First-principles data

Task: estimate the r2SCAN with independent particles and HSE06's gap, at long wavelengths result for Ge2LiLuO6 (P-31c) (gap: HSE06, wavelength: 589, thickness: 500).
Answer: static refractive index in the independent-particle approximation 1.88 and independent-particle birefringence Δn in the long-wavelength limit 0.024

Q: What does DFT (r2SCAN) give for rock-salt CdS (Fm-3m)?
A: The net spin moment is 0.00 μ_B/atom.